First-principles data

According to SCAN, AlBN2 (Pmc21, orthorhombic) has a hole mass (harmonic mean over directions) of 0.887 m_e.